Computed values

compound & space group & case & theory & result \\
\hline
V14WMo & Cmmm, #65 & neutral vacancy on the vanadium sublattice (v_V) (site 5 of 6), simulation box of 32 atoms & r²SCAN & DOS within ~0.4 eV of E_F 1.388 states/eV per atom \\
Ti2TaSn & P4/mmm & neutral Ti vacancy, 32-atom cell & v2-sregTM & DOS within ~0.4 eV of E_F 0.897 states/eV per atom \\
Nb4WMo3 & P4/mmm & Mn substituting for Mo (site 1 of 2), 1 in 12 & HISS & DOS within ~0.4 eV of E_F 0.600 states/eV per atom \\
Nb8Pd & I4/mmm, #139 & - & GGA-PBEsol & DOS within ~0.4 eV of E_F 0.899 states/eV per atom \\
Pd5HgAs & P4/mmm, #123 & neutral Hg self-interstitial (Hg_i), simulation box of 28 atoms & r²SCAN & DOS within ~0.4 eV of E_F 0.296 states/eV per atom \\
Y2PdAg & Fm-3m, #225 & substitutional Pb impurity at the Ag site (PbAg), dopant: Pb, 25% & r²SCAN & DOS within ~0.4 eV of E_F 0.650 states/eV per atom \\
YbNi2B2C & I4/mmm & Fe substituting for Ni, 10% Fe & HLE17 & DOS within ~0.4 eV of E_F 0.227 states/eV per atom \\
Ta3B2 & P4/mbm, #127 & - & GGA-PBEsol & DOS within ~0.4 eV of E_F 0.289 states/eV per atom \\
Ba2Ag4SbAs3 & C222 & Pb substituting for As (5-fold site), 1 in 9 & DFT-LDA & DOS within ~0.4 eV of E_F 0.344 states/eV per atom \\
Ba6PdAg5 & Cmmm, #65 & - & HSE & DOS within ~0.4 eV of E_F 0.711 states/eV per atom \\
Ni3AuO & Pm-3m, #221 & - & r²SCAN & DOS within ~0.4 eV of E_F 1.254 states/eV per atom \\
CoNiMn2 & P4/mmm, #123 & - & revTPSS & DOS within ~0.4 eV of E_F 0.586 states/eV per atom; spin polarisation near the Fermi level 48.93 %; maximum atom-resolved spin moment 3.362 Bohr magnetons \\
Ni5AgIn9 & P31m & neutral In vacancy (next to 1 Ag, 6 In and 5 Ni), 30-atom cell & r²SCAN & DOS within ~0.4 eV of E_F 0.344 states/eV per atom \\
Pt2Cu & P3m1, #156 & - & GGA-PBEsol & DOS within ~0.4 eV of E_F 0.830 states/eV per atom \\
Sc5N4 & R-3m & neutral Sc vacancy (site 1 of 3), 36-atom cell & DFT-LDA & DOS within ~0.4 eV of E_F 0.213 states/eV per atom \\
L12 Pt3Ag & Pm-3m, #221 & substitutional Sc impurity at the Pt site (ScPt), sublattice concentration 1/24 & HSE & DOS within ~0.4 eV of E_F 0.559 states/eV per atom \\